Relaxed structures from a DFT study of interstitial Cu at the perfect basal screw dislocation in GaN (P63mc)

They can include metastable forms and reference structures, such as a clean host or a free molecule. Learned potentials proposed many of the starting structures, and made any amorphous part.

The defect in the perfect supercell (CuGa288N288), relaxed in r2SCAN:
577
Lattice="16.5425 -15.5511 0 16.5425 15.5511 0 0 0 12.7345" pbc="T T T"
Cu 16.546 -14.201 0.001
N 18.445 -13.589 0.001
Ga 14.58 -12.879 0.001
N 14.694 -10.972 0.002
N 20.229 -11.006 0.002
Ga 18.398 -10.354 0.002
Ga 12.841 -10.344 0.002
N 12.863 -8.404 0.001
N 18.384 -8.41 0.001
N 23.896 -8.42 0.001
Ga 9.192 -7.78 0.001
Ga 14.704 -7.77 0.001
Ga 20.225 -7.772 0.001
N 9.195 -5.828 0.001
N 14.707 -5.822 0.002
N 20.221 -5.823 0.002
N 25.732 -5.829 0.002
Ga 7.357 -5.192 0.001
Ga 12.868 -5.184 0.001
Ga 18.383 -5.182 0.002
Ga 23.895 -5.189 0.002
N 7.359 -3.238 0.001
N 12.87 -3.233 0.001
N 18.382 -3.232 0.001
N 23.893 -3.236 0.001
N 29.402 -3.245 0.001
Ga 3.7 -2.63 0.001
Ga 9.197 -2.598 0.001
Ga 14.707 -2.593 0.001
Ga 20.219 -2.594 0.001
Ga 25.73 -2.6 0.001
N 3.728 -0.67 0.002
N 31.233 -0.665 0.002
N 9.199 -0.645 0.002
N 14.708 -0.642 0.001
N 20.219 -0.642 0.001
N 25.73 -0.646 0.001
Ga 1.921 -0.092 0.002
Ga 7.365 -0.008 0.001
Ga 12.871 -0.004 0.001
Ga 18.382 -0.003 0.001
Ga 23.891 -0.006 0.001
Ga 29.393 -0.015 0.001
N 7.361 1.946 0.001
N 12.87 1.948 0.001
N 18.381 1.949 0.001
N 23.891 1.947 0.001
N 29.365 1.943 0.001
Ga 3.733 2.598 0.001
Ga 9.201 2.586 0.001
Ga 14.708 2.587 0.001
Ga 20.218 2.586 0.001
Ga 25.724 2.587 0.001
N 9.194 4.538 0.002
N 14.707 4.54 0.002
N 20.221 4.539 0.001
N 25.733 4.539 0.001
Ga 7.359 5.18 0.002
Ga 12.869 5.176 0.002
Ga 18.383 5.176 0.002
Ga 23.894 5.177 0.001
N 12.868 7.129 0.001
N 18.384 7.131 0.001
N 23.898 7.13 0.001
Ga 9.192 7.769 0.001
Ga 14.706 7.764 0.001
Ga 20.223 7.765 0.001
N 14.704 9.721 0.001
N 20.225 9.72 0.002
Ga 18.387 10.349 0.002
Ga 12.862 10.35 0.002
N 18.391 12.309 0.001
Ga 14.696 12.922 0.001
N 15.596 -13.59 1.643
N 11.946 -11.009 1.595
N 17.47 -10.971 1.603
Ga 15.618 -10.353 1.605
Ga 21.149 -10.364 1.597
N 10.111 -8.418 1.594
N 15.625 -8.41 1.594
N 21.14 -8.415 1.594
Ga 11.945 -7.771 1.597
Ga 17.465 -7.77 1.594
Ga 22.98 -7.778 1.594
N 6.44 -5.831 1.594
N 11.95 -5.822 1.594
N 17.464 -5.822 1.593
N 22.977 -5.827 1.593
Ga 10.112 -5.187 1.594
Ga 15.626 -5.182 1.594
Ga 21.14 -5.184 1.593
Ga 26.65 -5.193 1.594
N 4.606 -3.245 1.599
N 10.114 -3.235 1.593
N 15.626 -3.232 1.593
N 21.138 -3.233 1.593
N 26.649 -3.238 1.594
Ga 6.445 -2.603 1.595
Ga 11.952 -2.595 1.593
Ga 17.463 -2.593 1.593
Ga 22.975 -2.597 1.593
Ga 28.484 -2.605 1.595
N 0.928 -0.665 1.604
N 6.449 -0.648 1.596
N 11.953 -0.643 1.593
N 17.464 -0.642 1.593
N 22.975 -0.644 1.593
N 28.485 -0.648 1.596
Ga 4.622 -0.009 1.605
Ga 10.117 -0.006 1.594
Ga 15.626 -0.003 1.593
Ga 21.137 -0.005 1.593
Ga 26.642 -0.009 1.595
N 4.613 1.945 1.6
N 10.115 1.947 1.593
N 15.626 1.949 1.593
N 21.137 1.948 1.593
N 26.639 1.945 1.596
Ga 6.454 2.587 1.597
Ga 11.953 2.586 1.593
Ga 17.463 2.587 1.593
Ga 22.972 2.586 1.593
Ga 28.463 2.59 1.607
N 6.439 4.539 1.594
N 11.95 4.539 1.593
N 17.464 4.54 1.593
N 22.977 4.539 1.594
Ga 10.113 5.177 1.593
Ga 15.626 5.176 1.593
Ga 21.139 5.176 1.593
Ga 26.645 5.181 1.595
N 10.11 7.13 1.593
N 15.626 7.131 1.593
N 21.141 7.13 1.593
Ga 11.948 7.764 1.594
Ga 17.464 7.764 1.594
Ga 22.98 7.767 1.594
N 11.945 9.718 1.594
N 17.465 9.721 1.594
Ga 15.624 10.348 1.595
Ga 21.146 10.351 1.597
N 15.622 12.309 1.598
Ga 17.468 12.922 1.6
Ga 17.527 -12.878 1.699
Ga 32.128 -0.093 1.659
N 18.408 -13.608 3.219
Ga 14.677 -12.952 3.225
N 14.702 -11.006 3.19
N 20.224 -11.009 3.186
Ga 12.86 -10.364 3.188
Ga 18.397 -10.342 3.205
N 12.868 -8.415 3.185
N 18.386 -8.403 3.189
N 23.896 -8.42 3.185
Ga 9.191 -7.78 3.186
Ga 14.704 -7.771 3.187
Ga 20.227 -7.77 3.187
N 9.195 -5.828 3.186
N 14.707 -5.822 3.186
N 20.221 -5.822 3.185
N 25.732 -5.829 3.185
Ga 7.358 -5.192 3.186
Ga 12.869 -5.184 3.186
Ga 18.383 -5.183 3.186
Ga 23.895 -5.189 3.185
N 7.36 -3.239 3.187
N 12.87 -3.233 3.185
N 18.382 -3.232 3.185
N 23.893 -3.237 3.185
N 29.401 -3.246 3.187
Ga 3.685 -2.605 3.187
Ga 9.198 -2.598 3.186
Ga 14.708 -2.593 3.185
Ga 20.219 -2.594 3.185
Ga 25.729 -2.6 3.186
N 31.222 -0.672 3.223
N 3.685 -0.648 3.186
N 9.2 -0.645 3.186
N 14.708 -0.642 3.185
N 20.219 -0.643 3.185
N 25.729 -0.647 3.186
Ga 1.85 -0.015 3.195
Ga 7.366 -0.008 3.189
Ga 12.871 -0.004 3.185
Ga 18.381 -0.004 3.185
Ga 23.89 -0.006 3.186
Ga 29.386 -0.01 3.194
N 7.363 1.946 3.188
N 12.871 1.948 3.185
N 18.381 1.949 3.185
N 23.889 1.947 3.186
N 29.396 1.945 3.191
Ga 3.708 2.591 3.197
Ga 9.201 2.586 3.186
Ga 14.708 2.586 3.185
Ga 20.218 2.586 3.185
Ga 25.722 2.586 3.189
N 9.195 4.539 3.185
N 14.707 4.539 3.185
N 20.221 4.539 3.185
N 25.732 4.539 3.186
Ga 7.359 5.18 3.186
Ga 12.87 5.176 3.185
Ga 18.382 5.176 3.185
Ga 23.893 5.178 3.186
N 12.867 7.129 3.185
N 18.384 7.13 3.185
N 23.897 7.13 3.186
Ga 9.193 7.769 3.185
Ga 14.705 7.764 3.186
Ga 20.222 7.764 3.186
N 14.704 9.72 3.187
N 20.224 9.718 3.187
Ga 18.387 10.35 3.189
Ga 12.862 10.35 3.186
N 18.388 12.305 3.191
Ga 14.695 12.92 3.2
N 15.626 -13.607 4.785
Ga 17.464 -12.96 4.796
N 11.946 -11.011 4.778
N 17.463 -11.008 4.778
Ga 15.625 -10.362 4.782
Ga 21.148 -10.368 4.78
N 10.112 -8.419 4.777
N 15.626 -8.414 4.777
N 21.14 -8.418 4.777
Ga 11.948 -7.777 4.778
Ga 17.463 -7.768 4.781
Ga 22.98 -7.779 4.777
N 6.438 -5.83 4.777
N 11.951 -5.826 4.777
N 17.463 -5.82 4.778
N 22.976 -5.827 4.777
Ga 10.113 -5.188 4.777
Ga 15.625 -5.182 4.777
Ga 21.14 -5.185 4.778
Ga 26.65 -5.193 4.777
N 4.602 -3.239 4.778
N 10.115 -3.236 4.777
N 15.626 -3.232 4.777
N 21.137 -3.234 4.777
N 26.648 -3.239 4.778
Ga 6.441 -2.601 4.778
Ga 11.952 -2.595 4.777
Ga 17.463 -2.593 4.777
Ga 22.974 -2.597 4.777
Ga 28.483 -2.605 4.78
N 0.919 -0.649 4.779
N 6.442 -0.647 4.777
N 11.954 -0.643 4.777
N 17.464 -0.642 4.777
N 22.973 -0.645 4.777
N 28.479 -0.65 4.782
Ga 4.607 -0.01 4.78
Ga 10.118 -0.006 4.778
Ga 15.627 -0.004 4.777
Ga 21.136 -0.005 4.777
Ga 26.641 -0.008 4.779
Ga 32.168 -0.011 4.792
N 4.611 1.944 4.783
N 10.117 1.947 4.777
N 15.626 1.949 4.777
N 21.136 1.948 4.777
N 26.644 1.945 4.779
Ga 6.449 2.586 4.78
Ga 11.954 2.586 4.777
Ga 17.463 2.586 4.777
Ga 22.971 2.586 4.777
Ga 28.475 2.588 4.784
N 6.439 4.539 4.777
N 11.951 4.539 4.777
N 17.464 4.539 4.777
N 22.976 4.539 4.777
Ga 10.114 5.177 4.777
Ga 15.626 5.175 4.777
Ga 21.138 5.176 4.777
Ga 26.648 5.18 4.778
N 10.11 7.13 4.777
N 15.626 7.129 4.777
N 21.141 7.129 4.777
Ga 11.948 7.765 4.778
Ga 17.464 7.763 4.778
Ga 22.978 7.768 4.777
N 11.945 9.719 4.778
N 17.465 9.717 4.779
Ga 15.626 10.349 4.78
Ga 21.143 10.357 4.778
N 15.627 12.304 4.782
Ga 17.465 12.944 4.779
N 18.391 -13.608 6.369
Ga 14.697 -12.962 6.369
N 14.705 -11.01 6.369
N 20.222 -11.011 6.369
Ga 12.864 -10.368 6.369
Ga 18.387 -10.365 6.369
N 12.869 -8.418 6.369
N 18.383 -8.415 6.369
N 23.897 -8.42 6.369
Ga 9.192 -7.78 6.369
Ga 14.705 -7.774 6.369
Ga 20.223 -7.775 6.369
N 9.195 -5.828 6.369
N 14.707 -5.824 6.369
N 20.22 -5.825 6.369
N 25.732 -5.83 6.369
Ga 7.357 -5.191 6.369
Ga 12.869 -5.185 6.369
Ga 18.383 -5.181 6.369
Ga 23.895 -5.189 6.369
N 7.359 -3.238 6.369
N 12.871 -3.234 6.369
N 18.382 -3.231 6.369
N 23.892 -3.237 6.369
N 29.408 -3.241 6.369
Ga 3.682 -2.603 6.369
Ga 9.197 -2.598 6.369
Ga 14.708 -2.593 6.369
Ga 20.219 -2.594 6.369
Ga 25.728 -2.6 6.369
N 31.241 -0.652 6.369
N 3.681 -0.648 6.369
N 9.198 -0.645 6.369
N 14.709 -0.642 6.369
N 20.219 -0.642 6.369
N 25.725 -0.647 6.369
Ga 1.846 -0.012 6.369
Ga 7.363 -0.008 6.369
Ga 12.872 -0.004 6.369
Ga 18.381 -0.004 6.369
Ga 23.888 -0.006 6.369
Ga 29.402 -0.01 6.369
N 7.364 1.945 6.369
N 12.871 1.948 6.369
N 18.381 1.949 6.369
N 23.89 1.947 6.369
N 29.406 1.945 6.369
Ga 3.688 2.588 6.369
Ga 9.201 2.586 6.369
Ga 14.709 2.586 6.369
Ga 20.218 2.586 6.369
Ga 25.723 2.587 6.369
N 9.195 4.538 6.369
N 14.707 4.539 6.369
N 20.22 4.538 6.369
N 25.732 4.539 6.369
Ga 7.36 5.179 6.369
Ga 12.87 5.175 6.369
Ga 18.383 5.175 6.369
Ga 23.893 5.178 6.369
N 12.867 7.128 6.369
N 18.384 7.128 6.369
N 23.897 7.131 6.369
Ga 9.193 7.769 6.369
Ga 14.705 7.763 6.369
Ga 20.222 7.766 6.369
N 14.704 9.716 6.369
N 20.223 9.721 6.369
Ga 12.865 10.354 6.369
Ga 18.385 10.355 6.369
N 18.385 12.311 6.369
Ga 14.702 12.943 6.369
Ga 17.464 -12.96 7.941
Ga 32.168 -0.011 7.945
N 15.626 -13.607 7.952
N 11.946 -11.011 7.96
N 17.463 -11.008 7.96
Ga 15.625 -10.362 7.956
Ga 21.148 -10.368 7.957
N 10.112 -8.419 7.96
N 15.626 -8.414 7.96
N 21.14 -8.418 7.96
Ga 11.948 -7.777 7.959
Ga 17.463 -7.768 7.957
Ga 22.98 -7.779 7.96
N 6.438 -5.83 7.96
N 11.951 -5.826 7.96
N 17.463 -5.82 7.96
N 22.976 -5.827 7.96
Ga 10.113 -5.188 7.96
Ga 15.625 -5.182 7.96
Ga 21.14 -5.185 7.96
Ga 26.65 -5.193 7.96
N 4.602 -3.239 7.959
N 10.115 -3.236 7.96
N 15.626 -3.232 7.96
N 21.137 -3.234 7.96
N 26.648 -3.239 7.96
Ga 6.441 -2.601 7.96
Ga 11.952 -2.595 7.96
Ga 17.463 -2.593 7.96
Ga 22.974 -2.597 7.96
Ga 28.483 -2.605 7.958
N 0.919 -0.649 7.959
N 6.442 -0.647 7.96
N 11.954 -0.643 7.96
N 17.464 -0.642 7.961
N 22.973 -0.645 7.961
N 28.479 -0.65 7.955
Ga 4.607 -0.01 7.957
Ga 10.118 -0.006 7.96
Ga 15.627 -0.004 7.961
Ga 21.136 -0.005 7.961
Ga 26.641 -0.008 7.958
N 4.611 1.944 7.954
N 10.117 1.947 7.96
N 15.626 1.949 7.961
N 21.136 1.948 7.96
N 26.644 1.945 7.958
Ga 6.449 2.586 7.957
Ga 11.954 2.586 7.96
Ga 17.463 2.586 7.961
Ga 22.971 2.586 7.96
Ga 28.475 2.588 7.954
N 6.439 4.539 7.96
N 11.951 4.539 7.961
N 17.464 4.539 7.961
N 22.976 4.539 7.96
Ga 10.114 5.177 7.96
Ga 15.626 5.175 7.961
Ga 21.138 5.176 7.96
Ga 26.648 5.18 7.959
N 10.11 7.13 7.96
N 15.626 7.129 7.96
N 21.141 7.129 7.96
Ga 11.948 7.765 7.96
Ga 17.464 7.763 7.96
Ga 22.978 7.768 7.96
N 11.945 9.719 7.959
N 17.465 9.717 7.959
Ga 15.626 10.349 7.957
Ga 21.143 10.357 7.96
N 15.627 12.304 7.955
Ga 17.464 12.944 7.958
N 18.408 -13.608 9.518
Ga 14.678 -12.952 9.512
N 14.702 -11.006 9.548
Ga 12.86 -10.364 9.549
Ga 18.397 -10.342 9.532
N 18.386 -8.403 9.548
Ga 14.704 -7.771 9.55
N 31.222 -0.672 9.515
Ga 1.85 -0.015 9.543
Ga 7.366 -0.008 9.549
Ga 29.387 -0.01 9.543
N 7.363 1.946 9.549
N 29.396 1.945 9.546
Ga 3.708 2.591 9.54
Ga 25.722 2.586 9.548
Ga 18.387 10.35 9.549
N 18.388 12.306 9.547
Ga 14.695 12.92 9.538
N 20.224 -11.009 9.551
N 12.868 -8.415 9.552
N 23.896 -8.42 9.552
Ga 9.191 -7.78 9.551
Ga 20.227 -7.77 9.551
N 9.195 -5.828 9.552
N 14.707 -5.822 9.552
N 20.221 -5.822 9.552
N 25.732 -5.829 9.552
Ga 7.358 -5.192 9.551
Ga 12.869 -5.184 9.551
Ga 18.383 -5.183 9.552
Ga 23.895 -5.189 9.552
N 7.36 -3.239 9.55
N 12.87 -3.233 9.552
N 18.382 -3.232 9.552
N 23.893 -3.237 9.552
N 29.401 -3.246 9.55
Ga 3.685 -2.605 9.55
Ga 9.198 -2.598 9.551
Ga 14.708 -2.593 9.552
Ga 20.219 -2.594 9.552
Ga 25.729 -2.6 9.551
N 3.685 -0.648 9.552
N 9.2 -0.645 9.551
N 14.708 -0.642 9.552
N 20.219 -0.643 9.553
N 25.729 -0.647 9.551
Ga 12.871 -0.004 9.552
Ga 18.381 -0.004 9.553
Ga 23.89 -0.006 9.552
N 12.871 1.948 9.552
N 18.381 1.949 9.553
N 23.889 1.947 9.551
Ga 9.201 2.586 9.551
Ga 14.708 2.586 9.552
Ga 20.218 2.586 9.552
N 9.195 4.539 9.552
N 14.707 4.539 9.553
N 20.221 4.539 9.552
N 25.732 4.539 9.551
Ga 7.36 5.18 9.551
Ga 12.87 5.176 9.552
Ga 18.382 5.176 9.552
Ga 23.893 5.178 9.551
N 12.867 7.129 9.552
N 18.384 7.13 9.552
N 23.897 7.13 9.552
Ga 9.193 7.769 9.552
Ga 14.705 7.764 9.552
Ga 20.222 7.764 9.551
N 14.704 9.72 9.551
N 20.224 9.718 9.551
Ga 12.862 10.35 9.551
Ga 17.528 -12.878 11.038
N 15.596 -13.59 11.094
N 11.946 -11.009 11.143
N 17.47 -10.972 11.134
Ga 15.618 -10.354 11.133
Ga 21.149 -10.364 11.141
N 10.111 -8.418 11.143
N 15.625 -8.41 11.143
N 21.14 -8.415 11.143
Ga 11.945 -7.771 11.141
Ga 17.465 -7.77 11.143
Ga 22.98 -7.778 11.144
N 6.44 -5.831 11.144
N 11.95 -5.822 11.143
N 17.464 -5.822 11.144
N 22.977 -5.827 11.144
Ga 10.112 -5.187 11.144
Ga 15.626 -5.182 11.144
Ga 21.14 -5.184 11.144
Ga 26.65 -5.193 11.144
N 4.606 -3.245 11.138
N 10.114 -3.235 11.144
N 15.626 -3.232 11.144
N 21.138 -3.233 11.144
N 26.649 -3.238 11.144
Ga 6.445 -2.603 11.142
Ga 11.952 -2.595 11.144
Ga 17.463 -2.593 11.144
Ga 22.975 -2.597 11.144
Ga 28.484 -2.605 11.143
N 0.928 -0.665 11.134
N 6.449 -0.648 11.141
N 11.953 -0.643 11.144
N 17.464 -0.642 11.144
N 22.975 -0.644 11.144
N 28.485 -0.648 11.142
Ga 32.127 -0.092 11.078
Ga 4.621 -0.009 11.132
Ga 10.117 -0.006 11.144
Ga 15.626 -0.003 11.144
Ga 21.137 -0.005 11.144
Ga 26.642 -0.009 11.143
N 4.613 1.945 11.137
N 10.115 1.947 11.144
N 15.626 1.949 11.144
N 21.137 1.948 11.144
N 26.639 1.945 11.141
Ga 6.454 2.587 11.14
Ga 11.953 2.586 11.144
Ga 17.463 2.587 11.144
Ga 22.972 2.586 11.144
Ga 28.463 2.59 11.13
N 6.439 4.54 11.143
N 11.95 4.539 11.144
N 17.464 4.54 11.144
N 22.977 4.539 11.144
Ga 10.113 5.177 11.144
Ga 15.626 5.176 11.144
Ga 21.139 5.176 11.144
Ga 26.645 5.181 11.142
N 10.11 7.13 11.144
N 15.626 7.131 11.144
N 21.141 7.13 11.144
Ga 11.948 7.764 11.144
Ga 17.464 7.764 11.144
Ga 22.98 7.767 11.144
N 11.945 9.718 11.144
N 17.465 9.721 11.143
Ga 15.624 10.348 11.142
Ga 21.146 10.351 11.141
N 15.622 12.309 11.139
Ga 17.468 12.922 11.138
